{"compound": "CSi3O8", "space_group": "C2/m", "method": "MACE-MPA-0 (machine-learned potential)", "formation energy per atom [eV atom⁻¹]": -1.86}
{"compound": "SrCoTeO2", "space_group": "P4/mmm, #123", "method": "PBE", "formation energy per atom [eV atom⁻¹]": -0.63}
{"compound": "MnPtGeSi", "space_group": "P2_1, #4", "method": "r2SCAN", "remark": "doubtful: it includes the strain energy of another functional's geometry", "formation energy per atom [eV atom⁻¹]": -0.23}
{"compound": "AuInO2", "space_group": "P4mm, #99", "method": "MACE-MPA-0 (machine-learned potential)", "remark": "doubtful: it includes the strain energy of another functional's geometry", "formation energy per atom [eV atom⁻¹]": -0.39}
{"compound": "K2In2IClBr2", "space_group": "P4mm, #99", "method": "PBE", "formation energy per atom [eV atom⁻¹]": -1.21}
{"compound": "cubic perovskite SrSnO3", "method": "PBEsol", "formation energy per atom [eV atom⁻¹]": -2.29}
{"compound": "In2GaP3", "space_group": "Imm2", "method": "LDA", "formation energy per atom [eV atom⁻¹]": -0.28}
{"compound": "HfTiV2Se8", "space_group": "Cmm2, #35", "method": "revPBE", "remark": "doubtful: it includes the strain energy of another functional's geometry", "formation energy per atom [eV atom⁻¹]": -0.73}
{"compound": "Dy4Co3Ge12", "space_group": "Pmm2", "method": "PBE", "formation energy per atom [eV atom⁻¹]": -0.50}
{"compound": "In2AlBi3", "space_group": "P3m1, #156", "method": "PBE", "formation energy per atom [eV atom⁻¹]": 0.03}
{"compound": "MgSn2TeO6", "space_group": "Fm-3m, #225", "method": "SevenNet-l3i5 (machine-learned potential)", "formation energy per atom [eV atom⁻¹]": -1.35}
{"compound": "W2Mo2Ge3Si5", "space_group": "Amm2", "method": "SCAN", "remark": "doubtful: it includes the strain energy of another functional's geometry", "formation energy per atom [eV atom⁻¹]": -0.23}